Ca3As2 [P6_3/mmc, No. 194] was studied in mBJ, where its onset of strong absorption (10 per μm) equals 2.807 eV, its reflectance at 589 nm equals 22.16 %, its refractive index at 589 nm equals 2.779, its extinction coefficient at 589 nm equals 0.005, its refractive index at 193 nm equals 1.191 and its extinction coefficient at 193 nm equals 1.664.

HgSnSeTe [P6_3mc, No. 186] was studied in LAK, where its onset of strong absorption (10 per μm) equals 1.645 eV, its reflectance at 589 nm equals 34.92 %, its refractive index at 589 nm equals 3.592, its extinction coefficient at 589 nm equals 0.995, its refractive index at 193 nm equals 1.339 and its extinction coefficient at 193 nm equals 2.045.

4H-SnS2 (2 GPa) was studied in r²SCAN+rVV10, where its onset of strong absorption (10 per μm) equals 2.554 eV, its reflectance at 589 nm equals 27.63 %, its refractive index at 589 nm equals 3.216, its extinction coefficient at 589 nm equals 0.040, its refractive index at 193 nm equals 2.466 and its extinction coefficient at 193 nm equals 2.401. In the lab, SnS2 (CdI2 type, P-3m1) at ambient pressure shows a refractive index of 2.72 (single crystal, at 2100 nm, in the basal plane, 300 K, reflectivity).

Within hybrid DFT (HSE06), MgCd2HgS4 [I-42m, No. 121] (uniaxially strained by +1.6% along [100]) is found to have an onset of strong absorption (10 per μm) of 3.676 eV, a reflectance at 589 nm of 17.28 %, a refractive index at 589 nm of 2.422, an extinction coefficient at 589 nm of 0.006, a refractive index at 193 nm of 2.530 and an extinction coefficient at 193 nm of 1.080.

Within DFT (PBEsol), ZnAl2O4 [I4_1/amd, No. 141] (at the lattice parameters of ZnV2O4) is found to have an onset of strong absorption (10 per μm) of 4.454 eV, a reflectance at 589 nm of 10.24 %, a refractive index at 589 nm of 1.941, an extinction coefficient at 589 nm of 0.000, a refractive index at 193 nm of 2.168 and an extinction coefficient at 193 nm of 0.404. In the lab, unstrained ZnAl2O4 (gahnite, Fd-3m) shows a refractive index of 1.8 (at 589 nm, approximate value).

Within DD-r²SCANH, LaBiAl2O6 [P-3m1] is found to have an onset of strong absorption (10 per μm) of 5.736 eV, a reflectance at 589 nm of 12.17 %, a refractive index at 589 nm of 2.071, an extinction coefficient at 589 nm of 0.000, a refractive index at 193 nm of 2.731 and an extinction coefficient at 193 nm of 0.698.

tetragonal SrSnO3 [I4/mcm] (at 3 GPa) was studied in hybrid DFT (HSE06), where its onset of strong absorption (10 per μm) equals 5.448 eV, its reflectance at 589 nm equals 9.337 %, its refractive index at 589 nm equals 1.880, its extinction coefficient at 589 nm equals 0.000, its refractive index at 193 nm equals 2.090 and its extinction coefficient at 193 nm equals 0.227.

Within hybrid DFT (HSE06), BiAlCl6 [R-3, No. 148] is found to have an onset of strong absorption (10 per μm) of 4.500 eV, a reflectance at 589 nm of 12.93 %, a refractive index at 589 nm of 2.123, an extinction coefficient at 589 nm of 0.000, a refractive index at 193 nm of 1.885 and an extinction coefficient at 193 nm of 1.492.

Within DFT (PBEsol), ZnGaNO [Pca21] is found to have an onset of strong absorption (10 per μm) of 3.096 eV, a refractive index at 589 nm of 2.317, a refractive index at 193 nm of 2.310 and an extinction coefficient at 193 nm of 0.969.

TeS2 [P4_12_12, No. 92] was studied in DFT (r2SCAN), where its onset of strong absorption (10 per μm) equals 1.519 eV, its reflectance at 589 nm equals 41.79 %, its refractive index at 589 nm equals 4.132, its extinction coefficient at 589 nm equals 1.435, its refractive index at 193 nm equals 1.119 and its extinction coefficient at 193 nm equals 1.446.

BaLi4Sb2 [R-3m, No. 166] (+6.75% shear deformation between [0001] and [11-20]) was studied in DFT (r2SCAN), where its onset of strong absorption (10 per μm) equals 1.878 eV, its reflectance at 589 nm equals 36.28 %, its refractive index at 589 nm equals 3.727, its extinction coefficient at 589 nm equals 1.026, its refractive index at 193 nm equals 0.948 and its extinction coefficient at 193 nm equals 1.889.

Within r²SCAN+rVV10, Pb2HgO2Cl2 [C2/m, No. 12] (-1.2% equibiaxial strain in (010)) is found to have an onset of strong absorption (10 per μm) of 3.505 eV, a reflectance at 589 nm of 17.26 %, a refractive index at 589 nm of 2.422, an extinction coefficient at 589 nm of 0.000, a refractive index at 193 nm of 2.253 and an extinction coefficient at 193 nm of 1.224.

Within TASK, SO3 [P6_322, No. 182] is found to have an onset of strong absorption (10 per μm) of 2.952 eV, a reflectance at 589 nm of 16.57 %, a refractive index at 589 nm of 2.361, an extinction coefficient at 589 nm of 0.151, a refractive index at 193 nm of 2.123 and an extinction coefficient at 193 nm of 0.339.

Sr8SnPbO12 [R-3, No. 148] (uniaxially strained by -2% along [11-20]) was studied in DFT (PBEsol), where its onset of strong absorption (10 per μm) equals 3.264 eV, its reflectance at 589 nm equals 13.91 %, its refractive index at 589 nm equals 2.190, its extinction coefficient at 589 nm equals 0.000, its refractive index at 193 nm equals 2.252 and its extinction coefficient at 193 nm equals 0.832.

β-SnS (ε = +1.6% along [010], all other strain components zero) was studied in DFT-LDA, where its onset of strong absorption (10 per μm) equals 1.310 eV, its reflectance at 589 nm equals 55.45 %, its refractive index at 589 nm equals 5.320, its extinction coefficient at 589 nm equals 2.797, its refractive index at 193 nm equals 1.042 and its extinction coefficient at 193 nm equals 2.023. In the lab, unstrained SnS (orthorhombic) shows a refractive index of 3.6 (single crystal, infrared, extrapolated to zero wavelength, excluding lattice and free-carrier parts, infrared reflection).

ordered Mg0.5Cd0.5Se [Amm2, No. 38] (-0.5% equibiaxial strain in (100)) was studied in DD-r²SCANH, where its onset of strong absorption (10 per μm) equals 4.018 eV, its reflectance at 589 nm equals 14.83 %, its refractive index at 589 nm equals 2.252, its extinction coefficient at 589 nm equals 0.000, its refractive index at 193 nm equals 2.645 and its extinction coefficient at 193 nm equals 1.209.

Sn3P4 [P-43m, No. 215] ((111)-plane biaxial strain: +1.6%, cell clamped out of plane) was studied in hybrid DFT (HSE06), where its onset of strong absorption (10 per μm) equals 2.196 eV, its reflectance at 589 nm equals 35.02 %, its refractive index at 589 nm equals 3.861, its extinction coefficient at 589 nm equals 0.372, its refractive index at 193 nm equals 1.529 and its extinction coefficient at 193 nm equals 2.602.

CaZnCdSeO6 [R3, No. 146] (at the lattice parameters of CaZnCdTeO6) was studied in B3PW91 (remark: doubtful: a control may not isolate what it is meant to, or may not be quite as described), where its onset of strong absorption (10 per μm) equals 4.373 eV.

Within hybrid DFT (HSE06), KNiO6I [P312] (+1.2% uniaxial strain along [0001]) is found to have an onset of strong absorption (10 per μm) of 3.300 eV, a reflectance at 589 nm of 12.98 %, a refractive index at 589 nm of 2.126, an extinction coefficient at 589 nm of 0.000, a refractive index at 193 nm of 1.518 and an extinction coefficient at 193 nm of 1.112.

Within DFT (PBEsol), ordered Si0.5Ge0.5 [P-4m2, No. 115] (+1% equibiaxial strain in (100)) is found to have an onset of strong absorption (10 per μm) of 1.778 eV, a reflectance at 589 nm of 47.92 %, a refractive index at 589 nm of 5.141, an extinction coefficient at 589 nm of 1.333, a refractive index at 193 nm of 0.705 and an extinction coefficient at 193 nm of 2.551.

AgGaSO [P1, No. 1] (P1 ordered phase, 60% dissimilar pairs) was studied in DFT (r2SCAN) (remark: doubtful: a label or description may not fit the structure that was computed), where its onset of strong absorption (10 per μm) equals 2.981 eV, its reflectance at 589 nm equals 18.78 %, its refractive index at 589 nm equals 2.515, its extinction coefficient at 589 nm equals 0.173, its refractive index at 193 nm equals 2.335 and its extinction coefficient at 193 nm equals 1.271.

Rb2SnH5F [I4mm, No. 107] (uniaxially strained by +0.75% along [100]) was studied in DD-r²SCANH, where its onset of strong absorption (10 per μm) equals 7.000 eV, its reflectance at 589 nm equals 5.365 %, its refractive index at 589 nm equals 1.603, its extinction coefficient at 589 nm equals 0.000, its refractive index at 193 nm equals 1.911 and its extinction coefficient at 193 nm equals 0.064.

hexagonal BaF2 was studied in TPSSh, where its onset of strong absorption (10 per μm) equals 8.236 eV, its reflectance at 589 nm equals 5.432 %, its refractive index at 589 nm equals 1.608, its extinction coefficient at 589 nm equals 0.000, its refractive index at 193 nm equals 1.751 and its extinction coefficient at 193 nm equals 0.000. Experimentally, BaF2 (phase not stated) has a refractive index of 1.4741 (cubic).

Within DFT (r2SCAN), BiSbSi2O7 [C2] is found to have an onset of strong absorption (10 per μm) of 4.288 eV, a reflectance at 589 nm of 12.40 %, a refractive index at 589 nm of 2.087, an extinction coefficient at 589 nm of 0.000, a refractive index at 193 nm of 2.113 and an extinction coefficient at 193 nm of 1.197.